antipolar orthorhombic (Pbca) Hf0.5Zr0.5O2 with La on 6.25% of the cation sites and compensating vacancies on 1.56% of the O sites, clamped to the polar phase's (001) plane at +3% biaxial strain, in its own lowest orientation, one quasi-random Hf15Zr15La2O63 cell | r2SCAN+rVV10 | average AIM (Bader) charge of La: 2.15 e | average AIM (Bader) charge of Hf: 2.73 e | average AIM (Bader) charge of Zr: 2.68 e | average AIM (Bader) charge of O: -1.36 e